Computed values

compound & symmetry & system & method & remark & result \\
\hline
trigonal CsAu$_3$S$_2$ & P$\bar{3}$m1, no. 164 & point defect $\mathrm{Au_{S}}^{0}$, 36 atoms/cell & DFT-HSE06 & - & calculated largest energy gap near the Fermi level 1.891 eV; calculated occupied-unoccupied gap 0.000 eV \\
(010)-oriented orthorhombic Ru$_3$Ga$_2$Al surface & Cmmm, no. 65 & 12.7 Å thin film & DFT-r2SCAN & - & avg. NN distance r$_{NN}$ 2.569 Å; separation of the film's two opposite outermost atomic planes 10.62 Å; shortest interatomic distance d$_{min}$ 2.551 Å \\
orthorhombic LiBH$_4$ (lithium tetrahydridoborate) & Ama2, no. 40 & point defect $\mathrm{Cu_{i}}^{0}$, 48 atoms/cell & DFT-r2SCAN & doubtful & total spin magnetic moment of the cell 1 Bohr magnetons \\
rhombohedral Pb$_3$Sn$_2$Se$_4$Te & R3m, no. 160 & - & DFT-PBEsol & - & average volume per atom 28.5 Å³ per atom \\
Mg2GaPN4 & Pmn21 & Hg substituting for Ga, 1 in 4 & DFT-r2SCAN & - & unit-cell edge length a 6.272 Å; unit-cell edge length b 5.641 Å; lattice constant c 5.108 Å; average bond length at the dopant site (4 nearest neighbors) 2.273 Å; relative change in volume per atom 2.885 % \\
CaNi4Sb2 & I4/mcm & (101) surface, 13.5 Å film & DFT (LDA) & - & WF 4.06 eV \\
tetragonal CoPtNi$_2$ & I4/mmm, no. 139 & point defect $\mathrm{Fe_{Co}}$, 1 out of 8 & HISS & - & electronic DOS in a window of about ±0.4 eV centered on the Fermi energy 0.275 states/eV per atom; spin polarization around the Fermi energy -31.16 %; total spin magnetic moment of the cell 35.87 Bohr magnetons; largest local magnetic moment (spin contribution) 3.567 Bohr magnetons \\
(110)-oriented thortveitite-type dicalcium diarsenate surface & - & 11.1 Å thin film & DFT-r2SCAN & doubtful: the cells may differ in a second way, such as a distortion that only some of them made, so their differences needn't come from the stated change & EA 2.34 eV \\
Ir4Rh6Ni3Pt & P1 & - & DFT-r2SCAN & - & density 15.60 g/cc; avg. NN distance r$_{NN}$ 2.615 Å; unit-cell edge length a 4.616 Å; unit-cell edge length b 7.040 Å; lattice constant c 7.047 Å; mean interatomic distance between platinum and its 12 nearest neighbouring atoms 2.692 Å \\
Ti4Ga5Sn & P4/m & - & HSEsol & - & electronic DOS in a window of about ±0.2 eV centered on the Fermi energy 0.297 states/eV per atom \\
Pd2Au8Ag & C2/m & (110) surface, 7.8 Å film & r2SCAN+SOC & - & WF 5.04 eV \\
WMo5Ir4Pt2 & Pmm2 & neutral W-on-Pt antisite (site 1 of 2), 48-atom cell & DFT-PBEsol & - & electronic DOS in a window of about ±0.4 eV centered on the Fermi energy 0.672 states/eV per atom \\
monoclinic Mg$_8$Al$_{15}$Ge & C2, no. 5 & - & r2SCAN-L & - & electronic DOS in a window of about ±0.4 eV centered on the Fermi energy 0.429 states/eV per atom \\
trigonal CsK$_2$YbP$_2$O$_8$ & P$\bar{3}$m1, no. 164 & point defect $\mathrm{N_{O}}$ (site 1 of 2), 1 out of 16 & r2SCAN+SOC & 4f levels left out; 4f moments left out & total spin magnetic moment of the cell 1.001 Bohr magnetons; largest local magnetic moment (spin contribution) 0.566 Bohr magnetons; largest absolute orbital contribution to an atom's magnetic moment 0.037 Bohr magnetons \\
CuAl2AsSe2 & I-4m2 & (100) surface, 7.9 Å film & DFT-HSE06 & - & EA 4.15 eV \\
trigonal Mg$_3$IrZn$_8$ & P3m1, no. 156 & point defect $\mathrm{Mn_{Mg}}$ (next to 4 Mg and 12 Zn), 1 out of 9 & MS-B86bl & - & electronic DOS in a window of about ±0.4 eV centered on the Fermi energy 0.256 states/eV per atom; spin polarization around the Fermi energy -16.98 %; total spin magnetic moment of the cell 2.579 Bohr magnetons; largest local magnetic moment (spin contribution) 3.669 Bohr magnetons \\
monoclinic Cs$_8$Ag$_3$AuBi$_4$ & C2/m, no. 12 & - & PET-OMAD-S (machine-learned potential) & - & G$_{Hill}$ 5.18 GPa; polycrystalline Young's modulus (Hill) 13.71 GPa; maximum phonon frequency at Γ (simulation cell) 169.0 cm-1; energy relative to the composition-weighted average of Cs$_2$AuBi and Cs$_2$AgBi in their Cmcm forms 0.727 meV per atom; ν (Hill average) 0.323; polycrystalline longitudinal elastic wave velocity v$_l$ 1.819 km/s \\
cubic Y$_3$Al & Pm$\bar{3}$m, no. 221 & - & SCAN+rVV10 & - & calculated electronic band gap 0.00 eV \\
monoclinic YSc$_2$InN$_4$ & C2/m, no. 12 & point defect $\mathrm{v_{N}}^{0}$ (next to 1 In, 3 Sc and 2 Y), 32 atoms/cell & DFT-r2SCAN & - & calculated largest energy gap near the Fermi level 0.776 eV; calculated occupied-unoccupied gap 0.000 eV \\
orthorhombic Mg$_2$Rh$_3$Si & Cmmm, no. 65 & point defect $\mathrm{v_{Mg}}^{0}$ (next to 4 Mg, 8 Rh and 2 Si), 36 atoms/cell & r2SCAN+SOC & - & electronic DOS in a window of about ±0.4 eV centered on the Fermi energy 0.297 states/eV per atom \\
ScPd2Cu & I4/mmm & - & DFT-PBEsol & - & Debye temperature from elastic constants 346.2 K \\
monoclinic Cd$_5$SeS$_2$Te$_2$ & Cm, no. 8 & - & DFT-PBEsol & - & average volume per atom 28.9 Å³ per atom \\
HfTe & P4/nmm & sheet, 3 layers & rVV10 & - & WF 3.58 eV \\
rhombohedral CuInS$_2$ (copper indium disulfide) & R3m, no. 160 & point defect $\mathrm{P_{S}}$ (next to 1 Cu and 3 In), 1 out of 14 & DFT-HSE06 & doubtful: it includes the strain energy of another functional's geometry & substitutional energy 0.62 eV \\